Computed values

Within HSE, the zinc-blende HgSe (110) surface (F-43m) (11.1-Å-thick slab) is found to have a calculated smallest direct gap of 0.947 eV. In experiments on bulk HgSe (F-43m), the band gap is 0.0 eV (zero-gap material).
As incorporated on the Ge sublattice (site 4 of 4) in SnGeSi (P3m1) (8.33% As doping) was studied in optB88-vdW (remark: doubtful), where its net spin moment of the cell equals 0.250 μB and its largest spin moment on one atom equals 0.022 μB.
Within MACE-MPA-0 (machine-learned potential), the Si$_{2}$CGe (11-20) surface (P3m1) (8.7-Å-thick slab) is found to have a surface energy of 0.7 J/m².
the Te$_{2}$GeO$_{6}$ (010) surface (P2$_{1}$/c) (6.9-Å-thick slab) was studied in r²SCAN, where its electron affinity equals 3.8 eV.
Within GGA-PBE, Pd5Ni (P-3m1) is found to have a lattice constant a of 2.765 Å, a lattice constant c of 13.35 Å, a density of 11.11 g/cm³, a mean distance to the nearest neighbour of 2.681 Å and a shortest distance between two atoms of 2.597 Å.
the NaLaOSe (11-20) surface (R3m) (4.0-Å-thick slab) was studied in GGA-PBE, where its ionization potential equals 4.8 eV.
Within GGA-PBE, the SnPbGe$_{2}$ (11-20) surface (R3m) (4.5-Å-thick slab) is found to have an ionization potential of 4.4 eV.
Within LDA, the SnGe$_{4}$SeTe$_{4}$ (11-20) surface (R3m) (6.3-Å-thick slab) (remark: doubtful: it includes the strain energy of another functional's geometry) is found to have a surface energy of 0.6 J/m².